DFT results

Calculations on intact adsorbed HfCl4 on OH/NH-terminated β-Si₃N₄(0001) with 6.0 OH nm⁻² and 6.0 NH nm⁻² (coverage 0.67 per nm²) with r2SCAN on r2SCAN+rVV10 geometries (remark: the surface is metastable, as it has a lower form; a bond of the surface opens) yield an adsorption-induced vacuum level shift ΔE_vac (relative to the surface without adsorbate) of 0.42 eV. With r2SCAN on r2SCAN+rVV10 geometries, we obtain for intact adsorbed NH3 on F/a-Al₂O₃ at 7.2 F atoms nm⁻² (coverage 0.90 per nm²) (remark: one small patch, and a learned potential made the glass; the surface is metastable, as it has a lower form; a bond of the surface opens) an adsorption-induced vacuum level shift ΔE_vac (relative to the surface without adsorbate) of -0.77 eV. Calculations on intact adsorbed MoOCl4 on low-cristobalite SiO₂ (101) facet terminated by single silanols at 4.9/nm² (coverage 0.61 per nm²) with r2SCAN on r2SCAN+rVV10 geometries yield an adsorption-induced vacuum level shift ΔE_vac (relative to the surface without adsorbate) of 0.25 eV. Calculations on the adsorbed product of the step Si-H* + Hf(NEtMe)4 → Si-Hf(NEtMe)3* + HNEtMe on Si(100)-(2×1), with one H on each dimer atom (coverage 0.85 per nm²) with r2SCAN on r2SCAN+rVV10 geometries (remark: the product may have lower forms) yield an adsorption-induced vacuum level shift ΔE_vac (relative to the surface without adsorbate) of -0.88 eV. With r2SCAN on r2SCAN+rVV10 geometries, we obtain for reacted Si2H6 (split into SiH3 (on O) and SiH3 (on Hf)) on clean m-HfO₂(1̄11) (coverage 0.76 per nm²) (remark: other products may be lower) an adsorption-induced vacuum level shift ΔE_vac (relative to the surface without adsorbate) of -0.03 eV. Calculations on intact adsorbed hexafluoroacetylacetone (enol) on bare amorphous InGaZnO4 (coverage 0.86 per nm²) with r2SCAN on r2SCAN+rVV10 geometries (remark: one small patch, and a learned potential made the glass; at best metastable, as a reacted form is lower; a bond of the surface opens) yield an adsorption-induced vacuum level shift ΔE_vac (relative to the surface without adsorbate) of 0.04 eV. Calculations on intact adsorbed BCl3 on pristine MgO(100) (coverage 0.71 per nm²) with r2SCAN on r2SCAN+rVV10 geometries (remark: a bond of the surface opens) yield an adsorption-induced vacuum level shift ΔE_vac (relative to the surface without adsorbate) of 0.95 eV. Calculations on the adsorbed product of the step O-TiCl3* + H2O → O-TiCl2(OH)* + HCl (earlier: TiCl4 binds at O-H and loses Cl as HCl) on hydroxyl-covered anatase TiO₂(001) with a terminal OH density of 4.7 × 10¹⁴ cm⁻² (coverage 0.78 per nm²) with r2SCAN on r2SCAN+rVV10 geometries (remark: the real surface's full reconstruction is left out; the product may have lower forms) yield an adsorption-induced vacuum level shift ΔE_vac (relative to the surface without adsorbate) of -0.04 eV. With r2SCAN on r2SCAN+rVV10 geometries, we obtain for reacted AlMe2(OiPr) (inserted into a surface Ge-Si bond) on (2×1)-reconstructed Si₀.₅Ge₀.₅(100) with each dimer atom capped by a single H (coverage 0.82 per nm²) (remark: one random arrangement of the alloy; other products may be lower) an adsorption-induced vacuum level shift ΔE_vac (relative to the surface without adsorbate) of -0.35 eV. Calculations on the adsorbed product of the step Hf(NMe2)4 → Hf(NMe2)3* + NMe2* on clean (101̄0) surface of wurtzite ZnO (coverage 0.75 per nm²) with r2SCAN on r2SCAN+rVV10 geometries (remark: the product may have lower forms) yield an adsorption-induced vacuum level shift ΔE_vac (relative to the surface without adsorbate) of -0.79 eV.